Calculated properties

According to SevenNet-l3i5 (machine-learned potential), Sr2CaMgO4 [I-4m2] (remark: doubtful: the cell and its end members may not have kept one structure) has an enthalpy of mixing ΔH$_{mix}$ from the I41/amd end members SrCaO$_{2}$ and SrMgO$_{2}$ of 24.33 meV per atom.